DFT results

Task: estimate the r²SCAN result for Au2NiPtSn6 (P2_1/c).
Answer: Drude plasma frequency 3.58 eV, Fermi velocity v_F (rms) 5.60 ×10⁵ m/s, λ × ρ_0 23.2 ×10⁻¹⁶ Ω m², minimum plasma frequency 3.28 eV, highest plasma frequency ω_p in any direction 3.81 eV and resistivity × MFP along the best axis 20.6 ×10⁻¹⁶ Ω m²

Q: What does r²SCAN give for CoIIn2O8 (Cmmm)?
A: The formation energy from the elements is -1.1 eV/atom.

Task: estimate the r²SCAN result for PrCr4Al8 (I4/mmm) (remark: metallic, and in good metals electrons carry most of the heat).
Answer: B/G 1.14, longitudinal speed of sound 6.90 km/s, transverse sound velocity 4.39 km/s, Debye velocity 4.82 km/s, Debye temperature θ_D 562 K and amorphous limit of the lattice thermal conductivity 1.3 W m⁻¹ K⁻¹

Task: estimate the r2SCAN+U result for K2Ni(SO4)2·6H2O (P21/c).
Answer: zz component of the K electric-field-gradient tensor in its principal axis system 0.64 ×10²¹ V/m², quadrupole asymmetry parameter for potassium 0.72, abs(C_Q) for K 0.929 MHz, maximum potassium nuclear quadrupole resonance (NQR) frequency 0.503 MHz, zz component of the Ni electric-field-gradient tensor in its principal axis system -3.40 ×10²¹ V/m² and quadrupole asymmetry parameter for nickel 0.24

Q: What does r²SCAN give for Co2IrZr6 (Immm)?
A: The Zr 4d PDOS at E_F (states/eV/Zr atom) is 0.90, the Co 3d PDOS at E_F (states/eV/Co atom) is 0.46 and the Ir 5d PDOS at E_F (states/eV/Ir atom) is 0.23.

Task: estimate the r²SCAN result for Ga2Ir3Ti (P4/mmm).
Answer: Drude plasma frequency 5.40 eV, Fermi velocity v_F (rms) 7.55 ×10⁵ m/s, λ × ρ_0 14.0 ×10⁻¹⁶ Ω m², minimum plasma frequency 5.18 eV, highest plasma frequency ω_p in any direction 5.83 eV and resistivity × MFP along the best axis 13.1 ×10⁻¹⁶ Ω m²

Task: estimate the r2SCAN+rVV10 result for NaSe8Tl2U3 (R3m).
Answer: calculated total gap width in the non-metallic spin channel 1.73 eV

Task: estimate the r²SCAN result for Rh7Sb6Y4 (Im-3m) (remark: metallic, and in good metals electrons carry most of the heat).
Answer: B/G 2.19, longitudinal speed of sound 4.84 km/s, transverse sound velocity 2.58 km/s, Debye velocity 2.88 km/s, Debye temperature θ_D 318 K and amorphous limit of the lattice thermal conductivity 0.76 W m⁻¹ K⁻¹

Task: estimate the r²SCAN result for AlCuGa (F-43m).
Answer: interband imaginary permittivity ε″ at 3 eV 24 and interband imaginary permittivity ε″ at 5 eV 5.9

Q: What does r²SCAN give for Ba2RhIrZn6 (R-3m)?
A: The electron occupation of the 5p subshell per barium atom is 6.0, the occupied Ba 5p band centre relative to E_F is -14.09 eV, the electron occupation of the 4d subshell per rhodium atom is 8.9, the occupied Rh 4d band centre relative to E_F is -2.33 eV, the electron occupation of the 5d subshell per iridium atom is 8.7 and the occupied Ir 5d band centre relative to E_F is -2.56 eV.

Task: estimate the r²SCAN result for HfP2Ti2Zr (I4mm).
Answer: cell volume per atom 16 Å3/atom

Q: What does r2SCAN+rVV10 give for CrInS3 (Cmc2_1)?
A: The formation energy relative to the convex hull is 69 meV atom⁻¹, the E_coh is 3.97 eV/atom and the density is 4.26 g/cm³.

Q: What does r2SCAN+rVV10 give for Rb3Pa2PuTe6 (C2/m)?
A: The cell volume per atom is 38 Å3/atom.

Q: What does r2SCAN+U give for Li4MnFeO6 (C2)?
A: The net magnetic moment μ is 0.0 μB/atom.

Task: estimate the r2SCAN+U result for Mg3V4(PO4)6 (P-1).
Answer: rigidity modulus 69.4 GPa, tensile modulus 177 GPa, negative ratio of transverse to axial strain 0.27, density 3.45 g/cm³, bulk modulus 129 GPa and universal anisotropic index 0.46

Q: What does r²SCAN give for Cu4PtSc (F-43m)?
A: The ε_1 at 633 nm is 3.0 and the Im(ε) at 633 nm is 15.

Q: What does r2SCAN+U give for HgMo(SO4)2 (R-3)?
A: The conduction-band density-of-states effective mass is 4.4 m_e, the electron effective density of states (Nc) at 300 K is 2.3e+20 cm^-3, the energy separation to the next conduction band of the same spin is 3.36 eV, the hole effective mass m_h* is 4.9 m_e, the m_dh* is 7.0 m_e and the valence-band effective DOS at 300 K is 4.7e+20 cm^-3.

Task: estimate the r²SCAN result for Ba3O9SnTa2 (P-3m1).
Answer: slope of E_g versus pressure -107 meV/GPa, calculated volumetric deformation potential of the energy gap 12.1 eV, calculated volume deformation potential of the minimum direct band gap 12.1 eV and bulk modulus 113 GPa

Q: What does r2SCAN+rVV10 shifted to the HSE06 gap give for BiFPbS2 (P4/nmm)?
A: The refractive index in the long-wavelength limit is 3.45, the ion-clamped dielectric constant is 11.9, the refractive index at 589 nm is 4.59, the birefringence Δn at long wavelengths is 0.879, the optical birefringence at 589 nm is 1.770 and the photon energy at which the direct absorption coefficient reaches 1 μm⁻¹ is 1.47 eV.

Q: What does r2SCAN+U+rVV10 shifted to the HSE06 gap give for Cl6CoNiTl (P312)?
A: The calculated offset of the absorption onset above the band gap is 0.25 eV, the photon energy at which the direct absorption coefficient reaches 10 μm⁻¹ is 3.00 eV, the optical absorption coefficient for vertical transitions at a wavelength of 589 nm is 0.00 per μm and the theoretical maximum power conversion efficiency of a 0.5 μm thick solar cell from direct absorption is 8.1 %.

Task: estimate the r2SCAN+rVV10 result for C16H10ClN3O2Zn (P2_1/m).
Answer: bulk elastic modulus 26 GPa

Task: estimate the r²SCAN result for inverse Heusler Fe2GeRu.
Answer: electron occupation of the 3d subshell per iron atom 6.8, occupied Fe 3d band centre relative to E_F -2.70 eV, electron occupation of the 4d subshell per ruthenium atom 7.6, occupied Ru 4d band centre relative to E_F -2.90 eV, electron occupation of the 4s subshell per germanium atom 1.4 and occupied Ge 4s band centre relative to E_F -10.19 eV

Task: estimate the r²SCAN result for PdInGa4 (I4/mcm).
Answer: maximum ρλ over the transport axes 24.3 ×10⁻¹⁶ Ω m²

Q: What does r²SCAN give for Ni2Zn3 (R-3m)?
A: The interband imaginary permittivity ε″ at 0.5 eV is 54, the interband imaginary permittivity ε″ at 0.75 eV is 44, the interband imaginary permittivity ε″ at 1 eV is 36, the interband imaginary permittivity ε″ at 1.25 eV is 26, the interband imaginary permittivity ε″ at 1.5 eV is 18 and the interband imaginary permittivity ε″ at 2 eV is 13.

Q: What does r²SCAN give for yttrium monosilicide (Pnma)?
A: The free-carrier plasma energy without interband screening is 3.59 eV, the minimum Drude plasma frequency over polarization directions is 2.32 eV, the energy of the lowest plasmon mode is 14.88 eV, the solar absorptance α_s (opaque) is 52 %, the visible light transmittance of a 10 nm film is 31 % and the width of the energy range where the principal components of Re ε differ in sign is 0.18 eV.

Q: What does r²SCAN give for Hf2Mn2Si2C (C2/m)?
A: The Drude plasma frequency is 2.40 eV, the Fermi velocity v_F (rms) is 2.66 ×10⁵ m/s, the λ × ρ_0 is 25.0 ×10⁻¹⁶ Ω m², the minimum plasma frequency is 2.00 eV, the highest plasma frequency ω_p in any direction is 2.61 eV and the resistivity × MFP along the best axis is 22.7 ×10⁻¹⁶ Ω m².

Task: estimate the r²SCAN result for LaHfNbIr2 (I-4m2).
Answer: cell volume per atom 22 Å3/atom

Task: estimate the r2SCAN+U+rVV10 result for Br5CuFeTl (C2/c).
Answer: electron occupation of the 6s subshell per thallium atom 2.0, VBM-referenced center of mass of the occupied Tl 6s partial DOS -3.67 eV, electron occupation of the 6p subshell per thallium atom 0.8, electron occupation of the 3d subshell per copper atom 9.5, VBM-referenced center of mass of the occupied Cu 3d partial DOS -2.11 eV and electron occupation of the 3d subshell per iron atom 6.2

Q: What does r²SCAN give for GaGePt2 (P2_1/m)?
A: The abs(C_Q) for Ge is 35.5 MHz and the maximum germanium nuclear quadrupole resonance (NQR) frequency is 5.62 MHz.

Q: What does r²SCAN give for PtScZnZr (Pmmm)?
A: The L* is 76, the a* is 2, the colour coordinate b* is 7 and the CIELAB chroma C* is 7.

Task: estimate the r²SCAN result for In3Tm5 (P6_3/mcm).
Answer: Tm 5d PDOS at E_F (states/eV/Tm atom) 1.18, In 5s PDOS at E_F (states/eV/In atom) 0.022 and In 5p PDOS at E_F (states/eV/In atom) 0.81

Q: What does r²SCAN give for InSnTi6 (Pm-3)?
A: The volume magnetization μ_0M is 0.55 T and the P(E_F) is 18 %.